crystal & symmetry & case & theory & remark & result \\
\hline
isolated Ir adatom at an Mn-alloyed A-type step edge on Ir(111) (Mn in alternate edge sites) & - & - & transition-state theory on r2SCAN+rVV10 with PBEsol's prefactor & this method missed its lab check on barriers; the adatom is metastable, as it's lower once it enters or rearranges the surface; the added element's arrangement is assumed & rate constant k(25 °C) per path for terrace hops 540000 s⁻¹; rate constant k(100 °C) per path for terrace hops 1.2e+07 s⁻¹; rate constant k(250 °C) per path for terrace hops 4.2e+08 s⁻¹; rate constant k(400 °C) per path for terrace hops 3e+09 s⁻¹ \\
the 180° domain wall on (21-30) in wurtzite InN & - & an IDB* with a kink every 2½ cells, whose step moves those kinks & r2SCAN+rVV10 & one structure has almost no gap & average length of the bonds formed by In within a ferroelectric domain 2.158 Å; In mean bond length (domain wall) 2.154 Å; mean bond length of In at the moving wall's transition state 2.150 Å \\
gas-phase reaction Ge(NEt2)4 + HF → GeF(NEt2)3 + HNEt2 & - & - & PBE0-D3(BJ) & not checked against measurements; the reactants first form a complex; the barrier from the reactants' complex may be much higher & one-step activation enthalpy at 298 K relative to the separated reactants 1.1 kJ/mol; activation entropy ΔS‡ at 298 K and 1 bar, elementary step, referenced to the isolated reactants -169 J/(mol K) \\
CH₃CH₂OH* + Cl* → CH₃CH₂O* + HCl* step on the (111) surface of Rh & - & - & harmonic transition-state theory on r2SCAN+rVV10//rev-vdW-DF2 & the same calculation in rev-vdW-DF2 missed its lab check on barriers; a lower path, on which other bonds change too, may exist; the slab's lower magnetic state isn't used & common logarithm of the rate constant of the forward reaction in s⁻¹ per site, at 200 °C and unit coverages -4.3; common logarithm of the rate constant of the forward reaction in s⁻¹ per site, at 300 °C and unit coverages -1.0; common logarithm of the rate constant of the forward reaction in s⁻¹ per site, at 400 °C and unit coverages 1.3; log10 of the reverse rate coefficient in s⁻¹ per surface site at 300 °C, for unit coverages of the reacting species 8.9 \\
reaction Mo((CH3)3CN)2(N(CH3)2)2* → Mo((CH3)3CN)(N(CH3)2)2* + (CH3)3CN* on Si-terminated Mo3Si(110) & - & - & RPBE//rev-vdW-DF2 & the barrier may be far too high, as the path may not begin at the reactant's lowest pose & transition-state energy referenced to the vapour-phase reactant 1.87 eV \\
the reaction MoO(NH)(OH)Cl2* → Mo(NH)(OH)Cl2* + O* on Mo/N-terminated β-Mo2N(001) & - & - & r2SCAN+rVV10//rev-vdW-DF2 & this method puts whole depositions too far uphill; the program warned about an electronic state & reaction energy relative to isolated adsorbed species, without coadsorbate interactions -0.08 eV \\
molybdenite (MoS₂) & P6₃/mmc, no. 194 & antimony substituting for sulfur, with the pure elements as reservoirs & HSE06 & not checked against measurements & defect formation energy with E_F halfway between the VBM and CBM 1.92 eV; defect charge state q (E_F at midgap) -1 e; defect formation energy at the valence band maximum (q = 0) 2.54 eV; defect formation energy at the valence band maximum (q = -1) 2.65 eV \\
gas-phase reaction Al(Me-amd)3 + H2O → Al(OH)(Me-amd)2 + HMe-amd & - & Me-amd: N,N'-dimethylacetamidinato & ωB97M(2)//PBE0-D3(BJ) & not checked against measurements & enthalpy of reaction at 298 K 3.8 kJ/mol \\